Calculated properties

At the PBEsol on HSE06 geometries level, a defect pair of substitutional Ca on the Al site and substitutional F on the O site in corundum (Al2O3) (charge -1, spin 1/2, about C1 symmetry, nucleus: Al with 5 O at 1.81 to 2.04 Å, 2.72 Å from the atom with the most spin) (remark: this charge is never the stable one) shows an e²qQ/h of ²⁷Al of -4.93 MHz and a Voronoi spin population of the atom of 0.077 electrons. At the HSE06 hybrid DFT level, substitutional Co on the Al site in AlN (charge 0, spin 2, about Cs symmetry, nucleus: Al with 4 N at 1.88 to 1.90 Å, 3.09 Å from the atom with the most spin) shows an e²qQ/h of ²⁷Al of 1.82 MHz, an asymmetry of the EFG tensor of 0.11, a Voronoi spin population of the atom of 0.007 electrons, an atomic s spin population ρ_s (PAW sphere) of 0.001 electrons, a p contribution to the site's PAW-sphere spin magnetisation of 0.003 electrons and a d-projected spin magnetization within the atom's PAW sphere of 0.002 electrons.